{"formula": "acetic acid adsorbed on Pt(111), with a quarter layer of O in fcc hollows (2×2)", "case": "intact molecule, surface coverage 0.94 nm^-2", "xc": "r2SCAN+rVV10", "remark": "at best metastable, as a reacted form is lower in r2SCAN+rVV10", "shortest bond from adsorbate O to surface Pt [Å]": 2.19, "shortest hydrogen bond (O-H···O, from the adsorbate's H to the acceptor) [Å]": 1.64, "largest change in C-O bond length on adsorption [Å]": -0.052, "largest change in O-H bond length on adsorption [Å]": 0.029, "largest change in C-C bond length on adsorption [Å]": -0.004}